DFT results

An O_i center in monoclinic CaBi2O4 in C2/m was studied in r²SCAN with HSE06 band edges, where its emission FWHM at 300 K for electron capture in charge state 0 equals 0.51 eV.
Within r²SCAN with HSE06 band edges, Ge vacancy in CaGe4O9 in C2 (site 4c at 0.22 0.29 0.32) (remark: further charges may be stable) is found to have a spectral width of the emission at T = 300 K (h⁺ capture, initial q = -1) of 0.79 eV.
Within r²SCAN with HSE06 band edges, interstitial N in ZnCN2 in I-42d is found to have an emission FWHM at 300 K for electron capture in charge state 0 of 0.82 eV.
A W_Ta center in hexagonal BiTa7O19 in P-6c2 (on the 2c lattice site with fractional coordinates 1/3, 2/3, 0) was studied in r²SCAN with HSE06 band edges, where its spectral width of the emission at T = 300 K (h⁺ capture, initial q = 0) equals 0.61 eV.
A substitutional vanadium impurity at the La site in trigonal La2O2Se in P-3m1 was studied in r²SCAN with HSE06 band edges, where its spectral width of the emission at T = 300 K (h⁺ capture, initial q = 0) equals 0.62 eV.
Within r²SCAN with HSE06 band edges, a W_Ta center in rhombohedral Na2Ta4O11 in R-3c (Wyckoff site 6b, x = 0, y = 0, z = 0) is found to have a spectral width of the emission at T = 300 K (h⁺ capture, initial q = 0) of 0.68 eV.
A Mo_Re center in monoclinic Rb2Na3ReO6 in C2/m was studied in r²SCAN with HSE06 band edges (remark: further charges may be stable), where its emission FWHM at 300 K for electron capture in charge state 0 equals 0.66 eV.
Within r²SCAN with HSE06 band edges, a Va_Sr center in trigonal BaSrZn2O2Se2 in P3m1 (remark: further charges may be stable) is found to have an emission FWHM at 300 K for electron capture in charge state -1 of 0.44 eV.